Crystal & Space group & Case & Theory & Remark & Result \\
\hline
vacant O site with 2 N occupying 2 adjacent O sites, near the amorphous HfO$_{2}$/amorphous SiO$_{2}$ interface & - & at a depth of 1.2 Å in amorphous HfO$_{2}$ from interface 1 & HSE & one site in one model; involves a charge at which two N have bonded as N2 or its anion; the defect moves or rebonds away from this site & spin-only total magnetic moment of the supercell, charge state +6 0.00 μ_B \\
amorphous In-Ga-Zn oxide (In:Ga:Zn = 1:3:6) & - & O atom (bonded to 2 Ga and 2 Zn; to 1 Ga and 2 Zn without the defect; 2.74 Å from the defect) at an O vacancy with one H 2.5 Å away (charge -1; as H on metal; the missing O was bonded to 1 Ga and 2 Zn; the metals nearest to the vacant site are Zn at 1.3 Å, Ga at 1.7 Å, Ga at 2.8 Å, Zn at 2.9 Å and Zn at 3.4 Å) & r²SCAN & not checked against measurements; a learned potential made the glass; metals trap two of the electrons, and in HSE06 such forms are almost never as stable as charge +1; without the cell's charged background, about 0.2 eV higher per unit of positive charge; with the core hole its sign may differ & initial-state O 1s core-level binding energy shift relative to the O average in the defect-free film -0.10 eV; O 1s binding energy shift in the initial-state approximation, relative to the same atom without the defect 0.34 eV \\
rutile GeO$_{2}$ & P4$_{2}$/mnm, No. 136 & Hg atom occupying a Ge lattice site, charge 0, spin 1, about D2h symmetry, nucleus: O with 3 Ge at 1.87 to 1.91 Å, 4.45 Å from the atom with the most spin, mean of 8 alike & HSE & - & smallest-magnitude principal value of the ¹⁷O hyperfine tensor 0.03 MHz; ¹⁷O A-tensor eigenvalue of intermediate magnitude 0.12 MHz; largest-magnitude principal value of the ¹⁷O hyperfine tensor -3.60 MHz; core contribution to the ¹⁷O Fermi contact term 0.90 MHz \\
amorphous indium gallium zinc oxide with an atomic ratio of In:Ga:Zn = 1:2:1 & - & O atom (bonded to 1 In, 1 Ga and 2 Zn; 3.25 Å from the defect) at interstitial H (charge -1; as H on metal; nearest metals Zn at 1.6 Å, Ga at 1.9 Å, Ga at 3.0 Å, Ga at 3.1 Å and Ga at 3.2 Å) & r²SCAN & such values missed their lab check; a learned potential made the glass; usually not the lowest form at this charge & nuclear quadrupole coupling constant C_Q of ¹⁷O -2.69 MHz; quadrupolar asymmetry parameter η$_{Q}$ 0.05 \\
α-cristobalite SiO$_{2}$(101) with 4.9 Q³ silanols/nm² & - & O atom (in H3O2Si; bonded to H and O; accepting an H bond from O, donating an H bond to O) of the adsorbed product of the step O-SiH3* + H2O2 → O-SiH2(OOH)* + H2 (earlier: SiH3(NiPr2) binds at O-H and loses NiPr2 as HNiPr2), 0.61 nm⁻² coverage & r2SCAN ΔSCF on r2SCAN+rVV10 geometries & not checked against measurements; the product may have lower forms & initial-state O 1s binding-energy shift referenced to O with H and O neighbors in gas-phase H$_{2}$O$_{2}$ 0.43 eV \\
HF-mediated Si–N bond scission in the SiCN model cluster Si(OH)$_{3}$-N(CH$_{3}$)SiH$_{3}$ in water & - & plus 3 explicit H2O, etchant conc. 1 M, proceeding associatively & ωB97M-V/SMD//B3LYP-D4 & this method missed its lab check & complexation free energy at 25 °C (reactant complex minus separated reactants) 24.6 kJ/mol; activation free energy from the separated reactants to the first transition state (Si–F bond formation) at 25 °C 36.5 kJ/mol; ΔG$_{IM}$ relative to the sum of the isolated reactants (adduct intermediate, T = 25 °C) -20.3 kJ/mol; ΔG$_{TS2}$ relative to the free reactants (Si-N breaking, T = 25 °C) -10.0 kJ/mol; ΔG$_{PC}$ relative to isolated reactants (T = 25 °C) -38.9 kJ/mol \\
the gas-phase protolysis WBr5 + CH3CH2OH → W(CH3CH2O)Br4 + HBr & - & - & r2SCAN-D4//ωB97X-D3(BJ) & the same calculation in ωB97M-V missed its lab check on activation energies; strong spin-orbit coupling is left out & enthalpy of activation at 298 K (doublet pathway, from separated reactants) -20.0 kJ/mol \\
an O vacancy near the interface of HfO2 on Ge(001) & - & 4.4 Å into the amorphous HfO2 from interface 2, the lower (001) face of Ge against HfO2, at a site bonded to 3 Hf, Fermi level at the VBM of Ge, against O2 molecules & r²SCAN & one site in one model; a lower structure may be missing; not checked against measurements & defect formation energy in charge state +2 3.34 eV \\
6-layer stack of BN in Ab Bc Ca Bc Ab Bc stacking & - & sites labeled bottom to top, uppercase for anions and lowercase for cations & LDA & not checked against measurements; the LDA lacks long-range dispersion & binding energy per pair of adjacent layers 10.28 meV/Å^2 \\
interstitial C near the interface of Al2O3 on 4H-SiC(0001) & - & 0.7 Å into the amorphous Al2O3 from interface 1, the Si face, (0001), of 4H-SiC against Al2O3, bonded to 1 C + 3 Si at charge +2, bonded to 4 Si at charge -2 & HSE & one site in one model; a metastable level; includes a wider rearrangement of the stack; the defect moves or rebonds away from this site; not converged with the cell's size; this method missed its lab check; includes rebonding & Franck–Condon level for -1 → -2 above the valence band top of 4H-SiC 2.30 eV; ionic relaxation energy in charge state -2 after a vertical transition from charge state -1 1.30 eV; Franck–Condon level for -2 → -1 above the valence band top of 4H-SiC -0.06 eV; ionic relaxation energy in charge state -1 after a vertical transition from charge state -2 1.06 eV; ΔQ (-1/-2) 2.8 amu^½ Å \\
WOCl$_{4}$(a) → WOCl$_{3}$(a) + Cl(a) on Si-terminated t-WSi$_{2}$(112) predosed to a coverage of 5.6 I atoms/nm² & - & 1.24 nm² surface supercell & r2SCAN+rVV10//rev-vdW-DF2 & the same calculation in rev-vdW-DF2 missed its lab check on clean surfaces' barriers; the surface itself rearranges; the layer rearranges into a higher form than its reference, and a lower one may exist; the layer has a lower arrangement that the search missed; the barrier may be too high, as the path starts above the reactants' lowest state; the saddle has no imaginary mode on a rigid slab; may include a further rebuilding of the surface & activation barrier relative to the adsorbed reactant 0.73 eV \\
Si & P63/mmc & hexagonal-diamond structure, in shear on (0001) along [1-100], other stresses relaxed & r²SCAN & this method missed its lab check & theoretical shear strength at the first true-stress peak 10.3 GPa; normalized ideal shear strength τ$_{max}$/G 0.190 \\
zinc blende AlP & - & La atom occupying an Al lattice site, electrically neutral & HSE06 (partly with r2SCAN force constants) + T-matrix and Boltzmann transport & the same calculation in r2SCAN missed its lab check; from a small supercell, whose images affect the defect strongly & k$_{L}$ (300 K, defect conc. 1e17 cm⁻³) 104 W/mK; κ$_{lat}$(300 K) at a defect concentration of 1×10¹⁸ cm⁻³ 100 W/mK; phononic thermal conductivity at 300 K with 1 × 10¹⁹ defects per cubic centimetre 81.2 W/mK; κ$_{latt}$(300 K) at a defect concentration of 1×10²⁰ cm⁻³ 38.1 W/mK; lattice part of the thermal conductivity at 300 K with 1 × 10²¹ defects per cm³ 10.2 W/mK \\
Rh (fcc) sigma-3 (111)[1$\bar{1}$0] symmetric tilt grain boundary containing Mo & - & one segregated atom for every 0.75 nm² of boundary & r²SCAN & only its sign was checked against measurements; the host has moments that may be an artifact & Rice-Wang change in work of separation per solute atom, solute at its most stable site on either fracture surface (negative if embrittling) -0.27 eV; change in ideal work of separation per area, solute in its most stable free-surface site on either side -0.06 J m-2 \\
GaN & - & Li atom occupying a Ga lattice site paired with a Ge atom occupying a Ga lattice site, charge +1, spin 1, about C1 symmetry, nucleus: Ga with 4 N at 1.92 to 1.95 Å, 3.88 Å from the atom with the most spin & DD-PBE0 on HSE06 geometries & - & e²qQ/h for ⁶⁹Ga 12.9 MHz; integrated spin magnetization in the atom's Voronoi volume -0.006 electrons \\
α-Al$_{2}$O$_{3}$ & - & Hf atom occupying an Al lattice site paired with a F atom occupying an O lattice site, charge +1, spin 1/2, about C1 symmetry, nucleus: Al with 5 O at 1.77 to 2.03 Å, 2.8 Å from the atom with the most spin & PBEsol on HSE06 geometries & the sign means little, as η is near 1 & ²⁷Al quadrupolar coupling constant 5.82 MHz \\
Ge–Si bond oxidation reaction between GeH(SiH$_{3}$)$_{2}$-SiH$_{3}$ (cluster representation of SiGe) and the aqueous H$_{2}$O$_{2}$/HF system & - & stepwise oxidation mechanism, with 3 additional explicit waters, etchant as a preformed complex at 1 M & LC-ωPBE-D3(BJ)/SMD//B3LYP-D4 & this method missed its lab check; ωB97M-V's barriers for Ge and SiGe are far above those from measured etch rates & overall free-energy barrier ΔG‡ (25 °C, largest climb from the reactants or any earlier minimum) 143.7 kJ/mol; decadic logarithm of the Eyring–Polanyi rate per bond in s⁻¹ at 25 °C with the pre-formed etchant complex at 1 mol dm⁻³ -12.4 \\
bare (001) surface of C54-TiSi$_{2}$ & - & N atom (in C3H8N; bonded to 2 C, and to Ti of the surface) of reacted Ti(NEtMe)4 (split into C9H24N3Ti (on Si and Ti) and C3H8N (on Ti)), 0.64 nm⁻² coverage & PBEsol ΔSCF on r2SCAN+rVV10 geometries & not checked against measurements; the thin slab distorts; the surface is metastable, as it has a lower form; other products may be lower & core-level N 1s binding-energy shift (relative to N bonded to 2 C and Ti in gaseous Ti(NEtMe)4, after adding the adsorbate-free surface's work function) -1.22 eV \\
hydroxylated monoclinic HfO2(-111), with 2.3 terminal OH and 2.3 bridging OH per nm² & - & reaction O-Si(OEt)3* + H2O → O-Si(OH)(OEt)2* + EtOH (co-reactant's ligand exchange; following O-H* + Si(OEt)4 → O-Si(OEt)3* + EtOH; the grafted Si is bonded to two O of the surface), 1.31 nm² cell & HSE06-D3(BJ)//r2SCAN+rVV10 & not checked against measurements; other bonds change too & reaction energy from separated reactants to separated products 0.34 eV; reaction energy to the adsorbed product state, referenced to the separated reactants, before desorption 0.02 eV; energy of desorption of the gaseous product 0.32 eV \\
H$_{2}$PO$_{4}$⁻-induced splitting of the Si–N bond of the water-solvated silicon nitride cluster Si(OH)$_{2}$F-NHSiH$_{3}$ & - & plus 3 explicit H2O, etchant conc. 1 M, proceeding associatively & ωB97M-V/SMD//B3LYP-D4 & this method missed its lab check & electronic energy ΔE of the product complex referenced to the free reactants -90.6 kJ/mol \\
a rearranged form of fluorinated hexagonal La2O3(0001), with F, after replacing 1.7 O per nm² by 2 F each & - & 1.20 nm² cell & r2SCAN+rVV10 & - & E$_{vac}$(modified) − E$_{vac}$(unmodified), each relative to the potential deep in the slab 0.32 eV \\
M-phase (P21/c) HfO$_{2}$ (001) film with 6 layers of metal ions and vacuum on both sides & - & 2x1 cell, bare film, Be-doped at 1 Hf sites with 1 O vacancy, cell area 53 Å², dopants in the 2nd cation layer & r2SCAN+rVV10 & not checked against measurements; the k-mesh can miss a band edge & ionisation potential of the dopant-side surface 7.91 eV; far-side ionization potential (IP) 7.42 eV; depth of the conduction band minimum below the vacuum level of the face near the dopants 3.73 eV; electron affinity (EA) at the face farther from the dopants 3.24 eV; calculated band gap (counting any surface states) 4.18 eV \\
amorphous In-Ga-Zn oxide (In:Ga:Zn = 2:3:1) & - & O atom (bonded to 1 In, 1 Ga and 1 Zn at 1.82 to 2.09 Å), defect-free, quenched sample 5 & r²SCAN & such values missed their lab check; a learned potential made the glass & nuclear quadrupole coupling constant C_Q of ¹⁷O 5.36 MHz; quadrupolar asymmetry parameter η$_{Q}$ 0.67 \\
an O vacancy near the interface of orthorhombic Hf0.5Zr0.5O2(100) on amorphous Al2O3 & - & 2.3 Å into the amorphous Al2O3 from interface 1, at a site bonded to 3 Al & TASK & one site in one model; a lower structure may be missing; the same calculation in HSE06 missed its lab check & trap level E$_{t}$(+2/0) referenced to E$_{V}$ of orthorhombic Hf$_{0.5}$Zr$_{0.5}$O$_{2}$ 3.69 eV \\
HF$_{2}$⁻-mediated Si–Ge bond scission in the SiGe model cluster SiH$_{2}$(GeH$_{3}$)-GeH$_{3}$ in water & - & plus 2 explicit H2O, etchant conc. 1 M, proceeding associatively & ωB97M-V/SMD//B3LYP-D4 & this method missed its lab check; no saddle was found, so a constrained structure stands in for it & ΔG$_{TS2}$ relative to the free reactants (Si-Ge breaking, T = 25 °C) 74.9 kJ/mol \\
V_Si near the SiO$_{2}$/Si$_{0.25}$Ge$_{0.75}$(001) interface (Si$_{0.25}$Ge$_{0.75}$ strain-relaxed) & - & 1.0 Å into the Si0.25Ge0.75 from interface 1, at a site bonded to 1 Ge + 1 O + 2 Si & HSE & one site in one model; one charge is only metastable; the defect moves or rebonds away from this site; includes a wider rearrangement of the stack; its rebonding leaves an atom further out short of a bond; not converged with the cell's size; this method missed its lab check & (-2/-3) charge transition level above the VBM of Si$_{0.25}$Ge$_{0.75}$ 1.81 eV; E$_{C}$ − E$_{t}$ (-2/-3, Si$_{0.25}$Ge$_{0.75}$) -0.98 eV; Fermi level above the amorphous SiO$_{2}$ VBM at which charge states -2 and -3 have equal formation energy 6.17 eV; thermodynamic transition level (-2/-3), energy below the conduction band minimum of amorphous SiO$_{2}$ 1.31 eV \\
wet-chemical oxidation of silicon by an aqueous HCl/H$_{2}$O$_{2}$ mixture as modeled at the Si-Si bond of the SiH(SiH$_{3}$)F-SiH$_{3}$ cluster & - & stepwise oxidation mechanism, with 3 additional explicit waters, etchant as a preformed complex at 1 M & LC-ωPBE-D3(BJ)/SMD//B3LYP-D4 & this method missed its lab check; the change with temperature is unreliable & decadic logarithm of the Eyring–Polanyi rate per bond in s⁻¹ at 80 °C with the pre-formed etchant complex at 1 mol dm⁻³ -5.6 \\
amorphous In-Ga-Zn oxide (In:Ga:Zn = 3:1:1) & - & O atom (bonded to 3 In; to 3 In and 1 Ga without the defect; 1.93 Å from the defect) at an O vacancy (charge +2; the missing O was bonded to 2 In and 1 Ga; nearest metals Ga at 2.1 Å, In at 2.2 Å, In at 2.3 Å, In at 3.1 Å and Zn at 3.4 Å) & r²SCAN & such values missed their lab check; a learned potential made the glass & nuclear quadrupole coupling constant C_Q of ¹⁷O 5.06 MHz; quadrupolar asymmetry parameter η$_{Q}$ 0.17 \\
pristine m-ZrO$_{2}$($\bar{1}$11) & - & ordered monolayer of the sulfonic acid C6H6O3S (R-SO3H → RSO3* + H*, R = phenyl, H* on a surface anion) & r2SCAN+rVV10 on rev-vdW-DF2 geometries & this kind of calculation missed its lab check & more stable of the coverages 2.25 and 4.51 by energy per molecule 2.25 molecules/nm² \\
cubic Y$_{2}$O$_{3}$ & Ia$\bar{3}$, No. 206 & Hf atom occupying an Y lattice site paired with an Al atom occupying an Y lattice site, charge -1, on the Y site with 6 O at 2.25 to 2.33 Å and the Y site with 6 O at 2.28 Å, atom: O with 1 Hf at 1.97 Å and 2 Y at 2.20 to 2.29 Å, 2.0 Å from the defect & r²SCAN & - & ground-state q$_{Bader}$(O) -1.38 e; O Bader charge variation ΔQ with respect to the perfect lattice 0.09 e \\
gas-phase reaction SnH$_{2}$(CH$_{3}$)$_{2}$ + H$_{2}$ → SnH$_{3}$(CH$_{3}$) + CH$_{4}$ & - & - & transition-state theory with Eckart tunneling on ωB97M-V//ωB97X-D3(BJ) & this method missed its lab check on rates & log10(k$_{∞}$/cm³ molecule⁻¹ s⁻¹) at 100 °C -48.9; log10(k$_{∞}$/cm³ molecule⁻¹ s⁻¹) at 200 °C -42.1; log10(k$_{∞}$/cm³ molecule⁻¹ s⁻¹) at 300 °C -37.0; log10(k$_{∞}$/cm³ molecule⁻¹ s⁻¹) at 400 °C -33.3 \\
the reactant complex of the gas-phase protolysis Al(CH3)2Cl + CH3CH2OH → Al(CH3CH2O)(CH3)2 + HCl & - & singlet & ωB97M-V//ωB97X-D3(BJ) & not checked against measurements & enthalpy minus the summed enthalpies of the isolated reactants, all at 298 K -100.1 kJ/mol \\